Calculated properties

Calculations on a CuInP2S6-type AgInP2Se6 monolayer (in a form with no polar shift, on its own relaxed lattice) with DFT (LDA) (remark: not checked against measurements) yield an E − E_polar of 1.8 meV per 10-atom cell.
Calculations on a CuInP2S6-type monolayer of CuLaP2S6 (in a form that is antipolar, with alternate rows of cells reversed, on the polar form's lattice) with DFT-PBEsol (remark: not checked against measurements) yield an E − E_polar of -223.40 meV per 10-atom cell.
Calculations on a CuInP2S6-type CuBiP2Se6 monolayer (second-lowest form kept from a search in a 2×1 cell, on the polar form's lattice, space group P21) with r²SCAN+rVV10 (remark: not checked against measurements; only roughly relaxed, and may have returned to the polar or another known form) yield an E − E_polar of -31 meV per 10-atom cell, a magnitude of the dipole potential step across it of 0.00 V and a thickness measured from the bottom atomic plane to the top atomic plane of 4.35 angstrom.
With DFT (r2SCAN), we obtain for a CuInP2S6-type CuScP2Se6 monolayer (in a form with the mobile ion in the middle plane, moved towards the other metal, on the polar form's lattice) (remark: not checked against measurements) an E − E_polar of 2.79 meV per 10-atom cell.
Calculations on a CuInP2S6-type AgLaP2Se6 monolayer (lowest form kept from a search in a 2×1 cell, on the polar form's lattice, space group P1) with r²SCAN+rVV10 (remark: not checked against measurements; only roughly relaxed, and may have returned to the polar or another known form) yield an E − E_polar of -72 meV per 10-atom cell, a magnitude of the dipole potential step across it of 0.13 V and a thickness measured from the bottom atomic plane to the top atomic plane of 4.17 angstrom.